Calculated properties

We ran r2SCAN + T-matrix and Boltzmann transport on Zn$_{\mathrm{i}}$ in Si (elemental silicon) (q = +1, 1 unpaired spin, defect density 1e20 cm⁻³, without phonon-carrier scattering) (remark: this method missed its lab check on dopants that give free carriers; leaves out scattering by the defect's spin or reorientation) and found that its reduction in lattice thermal conductivity at 300 K is 53 % and its 300 K thermal resistivity rise due to defects is 6.9 m K/kW.